Cr4C3N (Pmm2, orthorhombic) / r²SCAN / mass per unit volume: 6.62 g cm⁻³ / formation energy ΔEcp relative to the most competing phases: 116 meV per atom / energy of cohesion: 5.30 eV atom⁻¹ / density of states at the Fermi level: 0.30 per eV per atom